Computed values

With r²SCAN+rVV10, we obtain for the removal of one surface atom as IrF2(g) on initially bare Ir(100), after adsorbing 27.2 F per nm² (1.18 nm² cell) (remark: not checked against measurements; a rebuilt layer, which a real surface needn't reach; an upper bound) a ΔE_removal at the most favorable site found, with any ligands drawn from the surface of 3.36 eV.

Calculations on the removal of one surface atom as SiBr(g) on H-covered 4H-SiC(0001) face (H:Si = 1:1 in the top layer) after 6.1 H per nm² are replaced by Br (lateral cell area of 0.98 nm²) with r²SCAN+rVV10 (remark: not checked against measurements; an upper bound; on the hexagonally stacked one of this polytype's two terraces) yield a ΔE_removal at the most favorable site found, with any ligands drawn from the surface of 8.88 eV.

Calculations on the removal of one surface atom as GeH(g) on (100) surface of Si₀.₅Ge₀.₅, reconstructed p(2×2) with buckled dimers and initially bare, after adsorbing 6.5 HF per square nanometre (lateral cell area of 1.23 nm²) with RPBE//r²SCAN+rVV10 (remark: not checked against measurements; a rebuilt layer, which a real surface needn't reach; an upper bound; one random arrangement of the alloy) yield a ΔE_removal at the most favorable site found, with any ligands drawn from the surface of 3.79 eV.

With RPBE//r²SCAN+rVV10, we obtain for the removal of one surface atom as SiI(g) on initially bare Si(111), with adatoms and rest atoms (2×2), after adsorbing 5.2 I per nm² (1.53 nm² cell) (remark: not checked against measurements; a rebuilt layer, which a real surface needn't reach; an upper bound) a ΔE_removal at the most favorable site found, with any ligands drawn from the surface of 2.99 eV.

With rev-vdW-DF2//r²SCAN+rVV10, we obtain for the removal of one surface atom as Au(g) on bare Au(100) following hydrogen adsorption, 17.8 × 10¹⁴ cm⁻² H added (lateral cell area of 1.34 nm²) (remark: not checked against measurements; a rebuilt layer, which a real surface needn't reach; an upper bound) a ΔE_removal at the most favorable site found, with any ligands drawn from the surface of 3.55 eV.

With HSE06//r²SCAN+rVV10, we obtain for the removal of one surface atom as GaCl3(g) on Cl-covered GaN(101̄0) at a coverage of 12.2 Cl atoms/nm², starting from the clean surface (lateral cell area of 0.99 nm²) (remark: not checked against measurements; a rebuilt layer, which a real surface needn't reach; an upper bound) a ΔE_removal at the most favorable site found, with any ligands drawn from the surface of 0.77 eV.

Calculations on the removal of one surface atom as W(g) on initially bare W(110), after adsorbing 3.5 N per nm² (0.85 nm² cell) with r²SCAN+rVV10 (remark: not checked against measurements; an upper bound) yield a ΔE_removal at the most favorable site found, with any ligands drawn from the surface of 9.52 eV.

Calculations on the removal of one surface atom as GeF2(g) on mixed H/F-terminated Ge(100)-(2×1), made from the one-H-per-dimer-atom surface by replacing 4.7 H per nm² with F (lateral cell area of 1.28 nm²) with RPBE//r²SCAN+rVV10 (remark: not checked against measurements; an upper bound) yield a ΔE_removal at the most favorable site found, with any ligands drawn from the surface of 1.53 eV.

With rev-vdW-DF2//r²SCAN+rVV10, we obtain for the removal of one surface atom as CCl2(g) on diamond(100)-(2×1), with one H on each dimer atom, after replacing 7.9 H per nm² by Cl (lateral cell area of 1.01 nm²) (remark: not checked against measurements; an upper bound) a ΔE_removal at the most favorable site found, with any ligands drawn from the surface of 9.50 eV.